1. rhodium vanadate (Cmcm): Meep, on r²SCAN with the gap of HSE06 ER of the wire-grid polarizer (WGP) at 193 nm 33.8 dB, WGP transmission T (λ = 193 nm) 22 %
2. zinc nickel palladium oxide (ZnNiPdO4) (P4122): r²SCAN+U calculated smallest direct gap 1.37 eV